First-principles data

binary-encounter-Bethe (BEB) theory on Hartree-Fock orbitals with an ωB97M-V threshold predicts that gaseous BHF2 (name: difluoroborane) (remark: this method missed its lab check) has a peak total electron-impact ionization cross section of 3.69 Å². r²SCAN+rVV10//rev-vdW-DF2 gives HCOOH adsorbed on the (211) surface of iridium precovered with 1.6 hfac per nm² (1.82 nm² cell, hfac: hexafluoroacetylacetonate) (remark: the same calculation in rev-vdW-DF2 missed its lab check on clean surfaces) an adsorption energy (negative if bound) of -1.71 eV.